- amorphous InGaZnO4 (cooled at 270 K/ps), In atom (bonded to 6 O; 3.22 Å from the defect) at an O vacancy holding one H (charge -1; as H on metal; the missing O was bonded to 1 In, 1 Ga and 1 Zn; nearest metals Zn at 1.5 Å, Ga at 2.0 Å, In at 2.8 Å, In at 3.2 Å and Ga at 3.3 Å): LAK on r2SCAN geometries (remark: such values missed their lab check, which had only other elements; a learned potential made the glass; it may ionize in a larger cell; metals trap two of the electrons, and in HSE06 such forms are almost never as stable as charge +1) ¹¹⁵In quadrupolar coupling constant C_Q 165 MHz
- amorphous In-Ga-Zn oxide (In:Ga:Zn = 5:1:6), In atom (with a share of the trapped electrons; neighbours O at 2.08, 2.12 and 2.17 Å; nearest metal Zn at 2.58 Å; 1.5 Å from the defect) at an O vacancy (charge 0; the missing O was bonded to 1 In and 3 Zn; nearest metals In at 1.5 Å, Zn at 1.8 Å, Zn at 1.9 Å, Zn at 2.6 Å and Zn at 3.0 Å): r²SCAN (remark: such values missed their lab check, which had only other elements; a learned potential made the glass) ¹¹⁵In quadrupolar coupling constant C_Q -227 MHz, quadrupole asymmetry parameter η 0.59
- In-Ga-Zn oxide (amorphous, 4:2:3 metal atomic ratio), In atom (bonded to 5 O at 2.12 to 2.36 Å), defect-free, quenched sample 5: r2SCAN with semicore states (remark: such values missed their lab check, which had only other elements; a learned potential made the glass) ¹¹⁵In quadrupolar coupling constant C_Q 301 MHz
- In-Ga-Zn oxide (amorphous, 2:3:1 metal atomic ratio), In atom (bonded to 4 O; 2.96 Å from the defect) at an O vacancy (charge 0; the missing O was bonded to 2 In and 1 Ga; nearest metals In at 2.2 Å, In at 2.3 Å, Ga at 2.9 Å, In at 3.0 Å and Zn at 3.4 Å): HSE06 on r2SCAN geometries (remark: such values missed their lab check, which had only other elements; a learned potential made the glass; it may ionize in a larger cell) ¹¹⁵In quadrupolar coupling constant C_Q -208 MHz
- amorphous InZnO_x (In/Zn = 1/2), In atom (bonded to 5 O; 2.92 Å from the defect) at interstitial H (charge +1; as a hydroxyl; nearest metals Zn at 2.5 Å, Zn at 2.5 Å, In at 2.7 Å, In at 2.9 Å and Zn at 3.1 Å): LAK on r2SCAN geometries (remark: such values missed their lab check, which had only other elements; a learned potential made the glass; includes a lasting rearrangement of the glass; the sign means little, as η is near 1) ¹¹⁵In quadrupolar coupling constant C_Q 82 MHz
- In-Ga-Zn oxide (amorphous, 2:1:1 metal atomic ratio), In atom (bonded to 6 O at 2.14 to 2.29 Å), defect-free, quenched sample 5: r2SCAN with semicore states (remark: such values missed their lab check, which had only other elements; a learned potential made the glass; the sign means little, as η is near 1) ¹¹⁵In quadrupolar coupling constant C_Q -103 MHz
- In-Ga-Zn oxide (amorphous, 1:4:1 metal atomic ratio), In atom (with a share of the trapped electrons; neighbours O at 2.03, 2.21, 2.52 and 2.55 Å; nearest metal Ga at 2.59 Å; 2.82 Å from the defect) at an O vacancy holding one H (charge -1; as H on metal; the missing O was bonded to 3 Ga; nearest metals Ga at 1.8 Å, Ga at 2.0 Å, Ga at 2.3 Å, In at 2.8 Å and Ga at 2.9 Å): HSE06 on r2SCAN geometries (remark: such values missed their lab check, which had only other elements; a learned potential made the glass; metals trap two of the electrons, and in HSE06 such forms are almost never as stable as charge +1; includes a lasting rearrangement of the glass) ¹¹⁵In quadrupolar coupling constant C_Q -536 MHz, quadrupole asymmetry parameter η 0.78
- In-Ga-Zn oxide (amorphous, 4:1:1 metal atomic ratio), In atom (bonded to 5 O; 3.70 Å from the defect) at interstitial H (charge +1; as a hydroxyl; nearest metals Ga at 2.4 Å, In at 2.6 Å, In at 2.6 Å, In at 2.9 Å and Ga at 3.2 Å): HSE06 on r2SCAN geometries (remark: such values missed their lab check, which had only other elements; a learned potential made the glass) ¹¹⁵In quadrupolar coupling constant C_Q 282 MHz
- amorphous InGaO_x (In/Ga = 1/1), In atom (bonded to 4 O and 1 H; to 5 O without the defect; 1.97 Å from the defect) at an O vacancy holding one H (charge -1; as H on metal; the missing O was bonded to 3 In; nearest metals In at 1.6 Å, In at 2.1 Å, Ga at 3.1 Å, In at 3.5 Å and In at 3.6 Å): HSE06 on r2SCAN geometries (remark: such values missed their lab check, which had only other elements; a learned potential made the glass; it may ionize in a larger cell; metals trap two of the electrons, and in HSE06 such forms are almost never as stable as charge +1) ¹¹⁵In quadrupolar coupling constant C_Q 298 MHz
- amorphous In-Ga-Zn oxide (In:Ga:Zn = 1:1:2), In atom (bonded to 6 O at 2.06 to 2.47 Å), defect-free, quenched sample 3: LAK on r2SCAN geometries (remark: such values missed their lab check, which had only other elements; a learned potential made the glass; the sign means little, as η is near 1) ¹¹⁵In quadrupolar coupling constant C_Q 212 MHz
- amorphous InZnO_x (In/Zn = 5/1), In atom (neighbours O at 2.06, 2.07, 2.13 and 2.16 Å; H at 1.83 Å; nearest metal Zn at 3.04 Å; 1.83 Å from the defect) at an O vacancy holding two H (charge 0; as two H on metals; the missing O was bonded to 3 In; nearest metals In at 2.0 Å, In at 2.1 Å, In at 2.3 Å, In at 2.8 Å and In at 3.3 Å): LAK on r2SCAN geometries (remark: such values missed their lab check, which had only other elements; a learned potential made the glass) ¹¹⁵In quadrupolar coupling constant C_Q 288 MHz, quadrupole asymmetry parameter η 0.71
- In-Ga-Zn oxide (amorphous, 1:2:1 metal atomic ratio), In atom (with a share of the trapped electrons; neighbours O at 2.19, 2.25, 2.25, 2.28 and 2.31 Å; nearest metal Ga at 2.76 Å; 1.67 Å from the defect) at an O vacancy (charge 0; the missing O was bonded to 1 In, 2 Ga and 1 Zn; nearest metals Ga at 1.6 Å, In at 1.7 Å, Ga at 2.5 Å, Zn at 2.6 Å and In at 3.8 Å): HSE06 on r2SCAN geometries (remark: such values missed their lab check, which had only other elements; a learned potential made the glass) ¹¹⁵In quadrupolar coupling constant C_Q -164 MHz, quadrupole asymmetry parameter η 0.31
- amorphous InGaO_x (In/Ga = 3/1), In atom (bonded to 6 O; 3.73 Å from the defect) at an O vacancy (charge 0; the missing O was bonded to 3 In; nearest metals In at 1.7 Å, In at 2.0 Å, In at 2.1 Å, In at 3.7 Å and In at 3.7 Å): LAK on r2SCAN geometries (remark: such values missed their lab check, which had only other elements; a learned potential made the glass; the structure isn't a minimum in HSE06; it may ionize in a larger cell) ¹¹⁵In quadrupolar coupling constant C_Q -236 MHz
- non-crystalline In2O3, In atom (bonded to 6 O; 3.47 Å from the defect) at interstitial H (charge +1; as a hydroxyl; nearest metals In at 2.7 Å, In at 2.7 Å, In at 2.8 Å, In at 3.1 Å and In at 3.3 Å): r²SCAN (remark: such values missed their lab check, which had only other elements; a learned potential made the glass; includes a lasting rearrangement of the glass) ¹¹⁵In quadrupolar coupling constant C_Q -315 MHz, quadrupole asymmetry parameter η 0.45
- In-Ga-Zn oxide (amorphous, 3:1:2 metal atomic ratio), In atom (bonded to 4 O at 2.04 to 2.14 Å), defect-free, quenched sample 5: r2SCAN with semicore states (remark: such values missed their lab check, which had only other elements; a learned potential made the glass; the sign means little, as η is near 1) ¹¹⁵In quadrupolar coupling constant C_Q -325 MHz
- amorphous InZnO_x (In/Zn = 1/5), In atom (bonded to 5 O at 2.08 to 2.22 Å), defect-free, quenched sample 1: HSE06 on r2SCAN geometries (remark: such values missed their lab check, which had only other elements; a learned potential made the glass) ¹¹⁵In quadrupolar coupling constant C_Q 304 MHz
- In-Ga-Zn oxide (amorphous, 2:1:2 metal atomic ratio), In atom (bonded to 6 O; 3.89 Å from the defect) at an O vacancy holding one H (charge -1; as H on metal; the missing O was bonded to 3 In; nearest metals In at 2.1 Å, In at 2.1 Å, In at 2.2 Å, Ga at 3.3 Å and In at 3.3 Å): LAK on r2SCAN geometries (remark: such values missed their lab check, which had only other elements; a learned potential made the glass; metals trap two of the electrons, and in HSE06 such forms are almost never as stable as charge +1) ¹¹⁵In quadrupolar coupling constant C_Q 265 MHz
- amorphous InGaO_x (In/Ga = 2/1), In atom (neighbours O at 2.12, 2.16, 2.16, 2.19, 2.29 and 2.39 Å; nearest metal Ga at 3.13 Å; 2.61 Å from the defect) at interstitial H (charge +1; as a hydroxyl; nearest metals In at 2.4 Å, In at 2.6 Å, In at 2.7 Å, In at 2.7 Å and Ga at 2.9 Å): r²SCAN (remark: such values missed their lab check, which had only other elements; a learned potential made the glass) ¹¹⁵In quadrupolar coupling constant C_Q 233 MHz, quadrupole asymmetry parameter η 0.51
- amorphous In-Ga-Zn oxide (In:Ga:Zn = 3:1:1), In atom (bonded to 6 O; 3.78 Å from the defect) at interstitial H (charge -1; as H on metal; nearest metals In at 1.8 Å, Ga at 1.8 Å, In at 3.1 Å, Ga at 3.1 Å and In at 3.4 Å): HSE06 on r2SCAN geometries (remark: such values missed their lab check, which had only other elements; a learned potential made the glass; usually not the lowest form at this charge) ¹¹⁵In quadrupolar coupling constant C_Q -195 MHz
- amorphous InGaO_x (In/Ga = 1/2), In atom (bonded to 6 O; 2.39 Å from the defect) at an O vacancy (charge +2; the missing O was bonded to 2 In and 1 Ga; nearest metals Ga at 2.1 Å, In at 2.4 Å, In at 2.7 Å, Ga at 3.0 Å and Ga at 3.4 Å): r²SCAN (remark: such values missed their lab check, which had only other elements; a learned potential made the glass) ¹¹⁵In quadrupolar coupling constant C_Q -192 MHz, quadrupole asymmetry parameter η 0.45
- In-Ga-Zn oxide (amorphous, 5:1:3 metal atomic ratio), In atom (bonded to 5 O; 3.87 Å from the defect) at an O vacancy holding two H (charge 0; as two H on metals; the missing O was bonded to 2 In and 1 Zn; nearest metals In at 2.1 Å, In at 2.1 Å, Zn at 2.2 Å, In at 3.2 Å and Zn at 3.2 Å): r²SCAN (remark: such values missed their lab check, which had only other elements; a learned potential made the glass) ¹¹⁵In quadrupolar coupling constant C_Q 180 MHz, quadrupole asymmetry parameter η 0.31
- In-Ga-Zn oxide (amorphous, 10:1:1 metal atomic ratio), In atom (bonded to 6 O at 2.08 to 2.33 Å), defect-free, quenched sample 1: r2SCAN with semicore states (remark: such values missed their lab check, which had only other elements; a learned potential made the glass) ¹¹⁵In quadrupolar coupling constant C_Q -255 MHz
- amorphous In-Zn oxide (In:Zn = 1:1), In atom (bonded to 5 O; 3.78 Å from the defect) at an O vacancy holding one H (charge +1; as H on metal; the missing O was bonded to 3 In and 1 Zn; nearest metals Zn at 1.9 Å, In at 2.2 Å, In at 2.6 Å, In at 2.7 Å and Zn at 2.7 Å): r²SCAN (remark: such values missed their lab check, which had only other elements; a learned potential made the glass; the sign means little, as η is near 1) ¹¹⁵In quadrupolar coupling constant C_Q 221 MHz, quadrupole asymmetry parameter η 0.90